crystal & functional & remark & hole barrier [eV] \\
\hline
Co on amorphous HfO2 & r²SCAN with HSE06 band edges & a learned potential made the glass; doubtful & 3.575 \\
crystalline Ni3Pt gate on amorphous Al2O3 & r²SCAN with HSE06 band edges & a learned potential made the glass; doubtful & 3.422 \\
IrZr gate on amorphous Al2O3 & r²SCAN with HSE06 band edges & a learned potential made the glass; doubtful & 4.663 \\
largely disordered Y3Mo gate on amorphous ZrO2, interfacial oxygen 4.5 nm⁻² & r²SCAN with HSE06 band edges & a learned potential made the glass; doubtful & 4.427 \\
GaN channel with an amorphous Ta0.8La0.2O2.3 dielectric & r²SCAN with hybrid band edges & a learned potential made the glass & 0.99 \\
crystalline TaZrN2 on amorphous HfSiO4 & r²SCAN with HSE06 band edges & a learned potential made the glass; doubtful & 4.236 \\
MgNb gate on amorphous Al2O3 & r²SCAN with HSE06 band edges & a learned potential made the glass; doubtful & 5.009 \\
W3Al gate on amorphous Al2O3 & r²SCAN with HSE06 band edges & a learned potential made the glass; doubtful & 4.546 \\
largely disordered La3Lu gate on amorphous ZrO2, interfacial oxygen 4.5 nm⁻² & r²SCAN with HSE06 band edges & a learned potential made the glass; doubtful & 4.426 \\
Re3Ru gate on amorphous SiO2 & r²SCAN with HSE06 band edges & a learned potential made the glass; doubtful & 4.965 \\
monolayer BiOI on RhTe2 & r²SCAN+rVV10 with HSE06 band edges & this method failed a lab check: a barrier's change between two contacts, against spectra & 1.846 \\
largely disordered AlPd gate on amorphous ZrO2, interfacial oxygen 7 nm⁻² & r²SCAN with HSE06 band edges & a learned potential made the glass; doubtful & 3.72 \\